Calculated properties

GdTiTaO6 (space group P312) by r2SCAN (remark: without scattering by spins) => κ_ph,a (300 K, r2SCAN BTE) 3.74 W/(m·K), lattice thermal cond. κ_latt ∥ b (T = 300 K, r2SCAN, Boltzmann eq.) 3.74 W/(m·K), κ_ph ∥ c (300 K, BTE, r2SCAN) 2.36 W/(m·K), mean κ_lat at 300 K with no phonon–isotope scattering (r2SCAN phonon BTE) 3.29 W/(m·K), max. principal κ_L (300 K, BTE, r2SCAN) 3.74 W/(m·K)
Pb7TeBr12 (space group R-3) by the Bethe-Salpeter equation (on r2SCAN's bands) => BSE-calculated electron–hole binding energy of the lowest-lying spin-singlet exciton 0.259 eV, energy spacing from the lowest singlet exciton (S_1) to the first nondark one 0.000 meV, energy of the first bright exciton relative to the lowest singlet exciton 0.000 meV